Calculated properties

According to PBEsol, tetragonal Co1 Mn1 V2 in P4/mmm has an enthalpy of formation of -0.2 eV/atom.
According to r2SCAN, rhombohedral Cd1 Mn1 S1 Se1 in R3m (remark: not the ground state; doubtful: it includes the strain energy of another functional's geometry) has an enthalpy of formation of -0.8 eV/atom.